clean (111) facet of Cu, reaction 2 CH3S* → (CH3S)2 at a full inhibitor layer of methanethiol (bound by MeSH → CH3S* + ½ H2; 6.1 per nm²), supercell area of 1.48 nm²
functional: optB88-vdW//r2SCAN+rVV10
remark: r2SCAN+rVV10 missed its lab check on layers' densities and losses
activation barrier: 1.49 eV
reaction energy (to the adsorbed products): 1.46 eV
reaction energy (to the separated products): 2.28 eV
desorption energy of the gaseous product: 0.83 eV

Al(CH3)2ClF* dissociation to Al(CH3)ClF* + CH3* on RuAl(100)-Al
functional: rev-vdW-DF2
remark: this method missed its lab check
activation barrier from the adsorbed reactant: 0.50 eV

a-In–Ga–Zn–O with cation ratio In:Ga:Zn = 1:2:1, H atom (of a hydroxyl; nearest O at 0.999 and 1.59 Å; its O has Ga at 1.85 Å (which has 4 O), In at 2.13 Å (5 O)) at interstitial H (charge -1; as a hydroxyl; nearest metals Ga at 2.5 Å, Ga at 2.6 Å, Ga at 2.6 Å, In at 2.7 Å and Ga at 3.4 Å)
functional: LAK on r2SCAN geometries
remark: such values missed their lab check, which had only other elements; a learned potential made the glass; metals trap two of the electrons, and in HSE06 such forms are almost never as stable as charge +1; includes a lasting rearrangement of the glass
quadrupole coupling C_Q of ²H: 0.187 MHz
field-gradient asymmetry η: 0.10

gas-phase reaction SnMe3(vinyl) → SnMe3 + vinyl
functional: PBE0-D3(BJ)
Sn-C distance to the leaving ligand in the reactant: 2.136 Å
total Wiberg-Mayer bond order to the leaving ligand: 0.85
relaxed force constant of the bond that breaks: 221 N/m
Bader charge on the leaving ligand in the reactant: -0.44 e
electronic dissociation energy to unrelaxed fragments: 346 kJ/mol

α-cristobalite SiO2(101) slab bearing 4.9 single silanols (≡Si-OH) per square nanometer of surface, band of the umbrella of CH3 bonded to C (6 modes per cell) at the reacting site after the step O-H* + Mo(NtBu)2(NMe2)2 → O-Mo(NtBu)2(NMe2)* + HNMe2, simulation cell of 1.6 nm²
functional: GGA-PBEsol
remark: such values missed their lab check in r2SCAN+rVV10; the product may have lower forms
harmonic wavenumber (intensity-weighted mean): 1313 cm-1

wurtzite AlN alloyed with Ca and Zr at 8.33% and 8.33% of the cation sites, respectively, (0001)-oriented film at +1% biaxial strain, single Al40Ca4Zr4N48 special quasirandom structure, monodomain
functional: LDA
remark: not checked against measurements
piezoelectric constant e33: 2.21 C/m²
piezoelectric constant e31: -0.68 C/m²
piezoelectric constant e15: -0.32 C/m²
piezoelectric constant e31,f of a clamped film: -1.75 C/m²

hydroxylated monoclinic ZrO2(-111), with 4.5 bridging OH per nm², bis(ethylcyclopentadienyl)ruthenium adsorbed on a full inhibitor layer of ethanol (bound by EtOH + OH* → C2H5O* + H2O; 4.5 per nm²), less one molecule per cell,, 1.33 nm² cell, gas at 10 Pa
functional: transition-state theory on r2SCAN+rVV10
remark: not checked against measurements; with estimated vibrations
log10 of the equilibrium fractional coverage by the intact molecule, ignoring reactions (250 °C): -6.5

SiFI adsorbed on Si-terminated NbSi2(10-12)
functional: RPBE//rev-vdW-DF2
remark: the same calculation in rev-vdW-DF2 missed its lab check; some starts fell apart, so it may be short-lived
formation energy (against HF(g), SiH4(g), HI(g) and H2(g)): -1.74 eV